Formula  System  Method  Remark  Relaxation volume ΔV_rel of the -1 charge state, Fermi energy at the valence band edge [Å³]  Relaxation volume at charge -1, Fermi level at the bottom of the conduction band [Å³]  Strain derivative of the defect formation energy, dE_f/dε, for biaxial tension in the (001) plane, q = -1, EF at the VBM [meV/%]  Strain sensitivity of the defect formation energy under [110] uniaxial tensile stress, signed minimum over orientations (q = -1, Fermi level at VBM) [meV/%]  Strain coefficient of the formation energy (tension positive) for uniaxial loading along [110] with free lateral relaxation, most positive over orientations, charge -1, Fermi level at EV [meV/%]
β-silicon carbide  Be(Si) center, ground-state configuration in each charge state  DD-r2SCAN  not checked against measurements  0.3  0.6  -6  -7  1